Simulation summary

1. Ir(100) with one top-layer Ir atom replaced by C, C relaxes off the site: r²SCAN+rVV10 on rescaled rev-vdW-DF2 geometries (remark: the same calculation in rev-vdW-DF2 missed its lab check on pure metals; the real surface reconstructs, unlike this one) substitution energy (C taken from gaseous CH4 minus 2 H2, Ir returned to solid Ir) 1.76 eV, segregation energy (from the like site 3.8 Å deep, negative if this site is favored) -2.86 eV
2. P substituting for one Co atom at a depth of 3.8 Å in Co/Si-terminated CoSi2(110): rev-vdW-DF2 (remark: this method missed its lab check on pure metals) substitution energy (P taken from gaseous PH3 minus 3/2 H2, Co returned to ferromagnetic solid Co) 1.34 eV
3. Ni in place of one W atom 1.2 Å below the Si-terminated tetragonal WSi2(112) surface: r²SCAN+rVV10 on rescaled rev-vdW-DF2 geometries (remark: the same calculation in rev-vdW-DF2 missed its lab check on pure metals) substitution energy (Ni taken from ferromagnetic solid Ni, W returned to solid W) 0.91 eV, segregation energy (from the like site 5.1 Å deep, negative if this site is favored) -0.67 eV
4. W substituting for one Al atom in the outermost atomic layer of Al-terminated RuAl(100): BEEF-vdW on rescaled rev-vdW-DF2 geometries (remark: the same calculation in rev-vdW-DF2 missed its lab check on pure metals) substitution energy (W taken from solid W, Al returned to solid Al) 2.40 eV, segregation energy (from the like site 5.8 Å deep, negative if this site is favored) 2.02 eV
5. tetragonal MoSi2(112) slab with one atom of its terminating Si plane replaced by Ga: r²SCAN+rVV10 on rescaled rev-vdW-DF2 geometries (remark: the same calculation in rev-vdW-DF2 missed its lab check on pure metals) substitution energy (Ga taken from gaseous GaH3 minus 3/2 H2, Si returned to solid Si) -1.82 eV, segregation energy (from the like site 4.4 Å deep, negative if this site is favored) -0.84 eV
6. Cu(100) with one top-layer Cu atom replaced by Ag: rev-vdW-DF2 (remark: this method missed its lab check on pure metals) substitution energy (Ag taken from solid Ag, Cu returned to solid Cu) -0.14 eV, segregation energy (from the like site 5.4 Å deep, negative if this site is favored) -0.55 eV
7. θ-CuAl2(001) slab with one P atom substituted at the Cu site 3.5 Å below its Al-terminated surface: BEEF-vdW on rescaled rev-vdW-DF2 geometries (remark: the same calculation in rev-vdW-DF2 missed its lab check on pure metals) substitution energy (P taken from gaseous PH3 minus 3/2 H2, Cu returned to solid Cu) 0.96 eV
8. single carbon solute atom on a substitutional site 2.5 Å below the (111) surface of molybdenum, C relaxes off the site: BEEF-vdW on rescaled rev-vdW-DF2 geometries (remark: the same calculation in rev-vdW-DF2 missed its lab check on pure metals; metastable, as a structure with a displaced host atom lies over 1 eV lower) substitution energy (C taken from gaseous CH4 minus 2 H2, Mo returned to solid Mo) 3.63 eV, segregation energy (from the like site 5.2 Å deep, negative if this site is favored) -0.37 eV